Computed values

With r2SCAN, we obtain for Co-doped Σ9 (114)[1-10] symmetric tilt grain boundary of fcc Ir (substituting for Ir 1.7 Å from the boundary plane, one solute atom per 1.25 nm²) (remark: this method missed its lab check) a segregation energy from substitutional solution in bulk iridium (negative when the solute is bound) of -0.10 eV.